Computed values

1. the reaction Ru(CH2CHCHCH2)(PhEt)* → Ru(CH2CHCHCH)(PhEt)* + H* on Ru(0001) precovered with 7.5 O per nm², 1.59 nm² cell, PhEt: ethylbenzene: harmonic transition-state theory on r²SCAN+rVV10//rev-vdW-DF2 (remark: the same calculation in rev-vdW-DF2 missed its lab check on clean surfaces' barriers; an adsorbate's ring lies on the surface, and has nearly left its metal; an adsorbed state may be short-lived; the barrier may be far too high, as the path may not begin at the reactant's lowest pose; may be too fast, as any rise to the separated fragments isn't counted) log10 of the forward rate constant in s⁻¹ at 200 °C 5.1, log10 of the forward rate constant in s⁻¹ at 300 °C 6.5, log10 of the forward rate constant in s⁻¹ at 400 °C 7.4
2. reaction Ir(cyclo[CCH2CH2CHCHCH2CH2CH])(Cp)* → Ir(Cp)* + cyclo[CCH2CH2CHCHCH2CH2CH]* on Ir(211): harmonic transition-state theory on r²SCAN+rVV10//rev-vdW-DF2 (remark: the same calculation in rev-vdW-DF2 missed its lab check on barriers; the barrier may be far too high, as the path may not begin at the reactant's lowest pose) log10 of the forward rate constant in s⁻¹ at 200 °C 5.2, log10 of the forward rate constant in s⁻¹ at 300 °C 6.6, log10 of the forward rate constant in s⁻¹ at 400 °C 7.7, log10 of the reverse rate constant in s⁻¹ at 300 °C, per site at unit coverages -2.3
3. the reaction Rh(hfac)(CO)2* → Rh(CF3C(O)CC(CF3)O)(CO)2* + H* on Rh(111) precovered with 5.7 CO per nm², 1.57 nm² cell, hfac: hexafluoroacetylacetonate: harmonic transition-state theory on rev-vdW-DF2 (remark: this method missed its lab check on clean surfaces' barriers; the barrier may be too high, as the path starts above the reactants' lowest state; may be too fast, as any rise to the separated fragments isn't counted) log10 of the forward rate constant in s⁻¹ at 200 °C 0.5, log10 of the forward rate constant in s⁻¹ at 300 °C 2.9, log10 of the forward rate constant in s⁻¹ at 400 °C 4.5, log₁₀ of the reaction probability per gas-surface collision at 300 °C, without blocking by the layer 0.0